Simulation summary

According to RPBE on rescaled PBEsol geometries, an unsupported nanowire of diameter 0.99 nm with its axis along [110], made of Co (Fm-3m, #225) (18 atoms per period) (remark: a lower magnetic state may have been missed) has a DOS at E_F of 1.04 states/(eV atom).

According to r²SCAN on PBEsol geometries, Zr randomly substituted for Al in Al (Fm-3m, #225) (12.0 for every 100 atomic sites of the perfect crystal) has a DOS at E_F of 0.44 states/(eV atom).

At the DFT-r2SCAN level, a freestanding 0.24 nm (110) film of intermetallic ScAl (Pm-3m, #221) (1 monolayer) (remark: the relaxation wasn't fully converged; magnetic here, unlike the bulk, perhaps spuriously) shows a DOS at E_F of 1.14 states/(eV atom).

According to PBEsol on rescaled r²SCAN geometries, a free-standing 1.41 nm thick (112) film of Al3Hf (I4/mmm) (D022 structure, 6 atomic layers) has a DOS at E_F of 0.440 states/(eV atom).

At the DFT-r2SCAN level, a free-standing 1.22 nm thick (100) film of PtAl (P213) (10 atomic layers, both faces Al/Pt-terminated and cut 0.92 Å above the next Al/Pt layer, with 4.2 F atoms/nm² adsorbed in an ordered layer on the top face) shows a density of states at the Fermi energy per conductor atom of 0.225 states/(eV atom).

At the r²SCAN on PBEsol geometries level, S randomly substituted for N in ZrN (zirconium nitride) (Fm-3m, #225) (N-site fraction 24%, overall site fraction 12.0/100) shows a DOS at E_F of 0.35 states/(eV atom).

At the r²SCAN on PBEsol geometries level, Cu randomly substituted for Ta in Ta (Im-3m, #229) (12.0 for every 100 atomic sites of the perfect crystal) shows a DOS at E_F of 0.99 states/(eV atom).

At the r²SCAN on PBEsol geometries level, F randomly substituted for Rh in Rh (Fm-3m, #225) (2.9 for every 100 atomic sites of the perfect crystal) (remark: many defects may have changed form on relaxing) shows a DOS at E_F of 1.2 states/(eV atom).